Calculated properties

compound, space group, method, result
Ba2MoN3, "P-1, no. 2", r2SCAN, single-crystal elastic constant C45 -0.5 GPa; single-crystal elastic constant C46 -0.4 GPa; single-crystal elastic constant C56 -4.1 GPa
Cs2Sb2B2O7, P-3m1, r2SCAN, conduction-band effective mass 0.70 m₀
KAgFe2Cl8, P-3m1, r2SCAN+U+rVV10, energy above the convex hull 62 meV atom⁻¹; density ρ 2.44 g cm⁻³
Ba2LaFe3O8, "P4/mmm, no. 123", r2SCAN+U, energy above the convex hull 3 meV atom⁻¹; density ρ 6.21 g cm⁻³